With r2SCAN+rVV10, we obtain for IrCoGd2B4 (space group Pmn2_1) a net moment of 0.0 μB/atom.

With DFT-r2SCAN, we obtain for Co2CaSrN2 (space group P4/mmm) a net moment of 0.0 μB/atom.

With DFT-r2SCAN, we obtain for CdOs5Ti6 (space group P4/mmm) (remark: the magnetic order is undecided) a net moment of 0.0 μB/atom.

Calculations on V3Ir2CrO12 (space group Cmm2) with r2SCAN+U (remark: the magnetic order is undecided) yield a net moment of 0.0 μB/atom.

With r2SCAN+rVV10, we obtain for InS (space group I4/mmm) a net moment of 0.0 μB/atom.

Calculations on Cs2Cl (space group R-3m) with vdW-DF3-opt2 yield a net moment of 0.0 μB/atom.

Calculations on Sc12Ni3N12H2 (space group Immm) with DFT-r2SCAN (remark: the magnetic order is undecided) yield a net moment of 0.0 μB/atom.

With r2SCAN+rVV10, we obtain for Ba3GeTe5 (space group Pnma) a net moment of 0.0 μB/atom.

With DFT-PBEsol, we obtain for SnC2Sb3 (space group P3m1) a net moment of 0.0 μB/atom.

Calculations on AsP (space group P63mc) with r2SCAN+D4 yield a net moment of 0.0 μB/atom.

With r2SCAN+U, we obtain for MoSc3O6 (space group R-3) a net moment of 0.0 μB/atom.

With DFT-r2SCAN, we obtain for GaNi2Hf2As (space group I-42d) a net moment of 0.0 μB/atom.

With DFT-r2SCAN, we obtain for Mo2VLa2TlO12 (space group P4/nbm) a net moment of 0.0 μB/atom.

With optB86b-vdW, we obtain for Mo2SiSe2S4 (space group C2/m) a net moment of 0.0 μB/atom.

With r2SCAN+rVV10, we obtain for CoBe2Te3 (space group Imm2) a net moment of 0.0 μB/atom.

Calculations on Bi2AuHf5 (space group I4/mcm) with r2SCAN+rVV10 yield a net moment of 0.0 μB/atom.

Calculations on PbPoS3 (space group R3c) with r2SCAN+rVV10 yield a net moment of 0.0 μB/atom.

Calculations on Li2SnO3 (space group C2/m) with r2SCAN+rVV10 yield a net moment of 0.0 μB/atom.

Calculations on Be16Pd4MgLi3 (space group P-43m) with DFT-r2SCAN yield a net moment of 0.0 μB/atom.

Calculations on WRu2Zn (space group Fm-3m) with DFT-HSE06 yield a net moment of 0.0 μB/atom.

With DFT-r2SCAN, we obtain for Ga2Fe3Si3 (space group P-1) (remark: the magnetic order is undecided) a net moment of 0.0 μB/atom.

Calculations on Co4MnY (space group F-43m) with DFT-r2SCAN yield a net moment of 1.7 μB/atom.

Calculations on Mg3In2GaAs3Se3 (space group P3m1) with DFT-HSE06 yield a net moment of 0.0 μB/atom.

Calculations on CrBe19O20 (space group P-4m2) with r2SCAN+U yield a net moment of 0.0 μB/atom.

Calculations on CoZnS2 (space group P-4m2) with DFT-PBEsol yield a net moment of 0.0 μB/atom.

Calculations on cinnabar-type HgSe (space group P3_221) with r2SCAN+rVV10 yield a net moment of 0.0 μB/atom.

Calculations on Sc2Zn2O5 (space group R3m) with DFT-r2SCAN yield a net moment of 0.0 μB/atom.

Calculations on LaSrAsS (space group F-43m) with DFT-r2SCAN yield a net moment of 0.0 μB/atom.

Calculations on Ta2InO4F3 (space group P4mm) with DFT-r2SCAN yield a net moment of 0.0 μB/atom.

Calculations on Ta4C3 (space group R3m) with DFT-r2SCAN yield a net moment of 0.0 μB/atom.

With r2SCAN+rVV10, we obtain for TmOI (space group P4/nmm) (remark: 4f moments left out) a net moment of 0.0 μB/atom.

With DFT-r2SCAN, we obtain for AlOs4Si3 (space group P4/mmm) a net moment of 0.0 μB/atom.